DFT results

When KBrF6 (space group R-3, no. 148) is calculated with PBE0, the cell volume per atom is 20 Å³ per atom.